First-principles data

Calculations on the Pt2Mo-type VNi2 (010) surface (Immm, #71) (film 5.3 angstroms in thickness) with PBEsol yield a work function φ of 4.57 eV.